Computed values

Within HISS, AgMnTiSe4 in Imma is found to have a magnetic moment of 0.00 μB/atom. In the lab, unstrained GeO2 (hexagonal, quartz type, P3121) shows a band gap of 6.6 eV. alpha-quartz GeO<sub>2</sub> (ε = -3% along [0001], all other strain components zero) was studied in DD-r2SCANH, where its computed band gap equals 7.44 eV. intermetallic V<sub>5</sub>WFe<sub>4</sub> in #123 was studied in rVV10 (remark: doubtful), where its electronic density of states near the Fermi level (within about 0.2 eV) equals 1.166 states/eV per atom and its spin polarization ratio near the Fermi energy equals 46.51 %. intermetallic Co<sub>5</sub>Al<sub>7</sub> in #38 was studied in DFT-PBEsol, where its longest center-to-vertex distance in the Al coordination polyhedron equals 2.877 Å. Within DFT (r2SCAN), Sc2Fe4SiGeC2 in Amm2 is found to have a volume per atom of 12.2 Å³/atom. Within DFT-PBEsol, YCuSi in P4/nmm is found to have a theoretical density of 5.599 g/cm3, an average nearest-neighbor distance ⟨d<sub>NN</sub>⟩ of 2.620 Å, a lattice constant a of 4.044 Å, a lattice parameter c of 6.547 Å and an Y-site bond length averaged over the 9 nearest neighbours of 2.931 Å. Within PET-OMat-S (machine-learned potential), Ta3Nb2Ru3 in Cmmm is found to have a frequency of the lowest Γ-point optical mode (negative values denote imaginary frequencies) of 98.82 cm-1. cubic SrNbO<sub>3</sub> (+2% (001) biaxial strain, out-of-plane dimension fixed) was studied in TPSS, where its electronic density of states near the Fermi level (within about 0.2 eV) equals 0.256 states/eV per atom.